Computed values

crystal, symmetry, system, method, density of states N(E) averaged over approximately E_F ± 0.4 eV [states/eV per atom]
S3Se2Y6, "P-1, no. 2", "neutral Y vacancy (V_{Y}) (next to 3 S and 3 Se), 33-atom cell", hybrid DFT (HSE06), 0.498